Calculated properties

r²SCAN run on La3Ru2Zn9 (space group Immm) (remark: metallic, and in good metals electrons carry most of the heat) finished: B/G = 2.55, longitudinal acoustic velocity = 3.82 km s⁻¹, transverse speed of sound = 1.94 km s⁻¹, average speed of sound = 2.17 km s⁻¹, ΘD = 243 K, κ_min = 0.60 W/m·K
r²SCAN run on La2Ir4Ga3Ge (space group P-4m2) (remark: metallic, and in good metals electrons carry most of the heat) finished: B/G = 3.97, longitudinal acoustic velocity = 4.11 km s⁻¹, transverse speed of sound = 1.79 km s⁻¹, average speed of sound = 2.02 km s⁻¹, ΘD = 225 K, κ_min = 0.60 W/m·K
r²SCAN run on Sr2PtGe3 (space group Pmm2) (remark: metallic, and in good metals electrons carry most of the heat) finished: B/G = 1.80, longitudinal acoustic velocity = 4.02 km s⁻¹, transverse speed of sound = 2.27 km s⁻¹, average speed of sound = 2.53 km s⁻¹, ΘD = 258 K, κ_min = 0.56 W/m·K
r²SCAN run on La2RuZnC (space group P4/mmm) (remark: metallic, and in good metals electrons carry most of the heat) finished: B/G = 2.21, longitudinal acoustic velocity = 4.69 km s⁻¹, transverse speed of sound = 2.49 km s⁻¹, average speed of sound = 2.78 km s⁻¹, ΘD = 295 K, κ_min = 0.68 W/m·K
r²SCAN run on SrAg2Al2 (space group P4/nmm) (remark: metallic, and in good metals electrons carry most of the heat) finished: B/G = 2.69, longitudinal acoustic velocity = 4.19 km s⁻¹, transverse speed of sound = 2.09 km s⁻¹, average speed of sound = 2.34 km s⁻¹, ΘD = 249 K, κ_min = 0.59 W/m·K
r²SCAN run on Ca5MgNi4 (space group C2/m) (remark: metallic, and in good metals electrons carry most of the heat) finished: B/G = 2.29, longitudinal acoustic velocity = 4.05 km s⁻¹, transverse speed of sound = 2.13 km s⁻¹, average speed of sound = 2.38 km s⁻¹, ΘD = 242 K, κ_min = 0.54 W/m·K
r²SCAN run on HoMoO4Br (space group P-1) finished: B/G = 2.02, longitudinal acoustic velocity = 3.96 km s⁻¹, transverse speed of sound = 2.16 km s⁻¹, average speed of sound = 2.41 km s⁻¹, ΘD = 277 K, κ_min = 0.68 W/m·K
r²SCAN+rVV10 run on La6Se5 (space group C2/m) (remark: metallic, and in good metals electrons carry most of the heat) finished: B/G = 2.07, longitudinal acoustic velocity = 4.14 km s⁻¹, transverse speed of sound = 2.24 km s⁻¹, average speed of sound = 2.50 km s⁻¹, ΘD = 239 K, κ_min = 0.50 W/m·K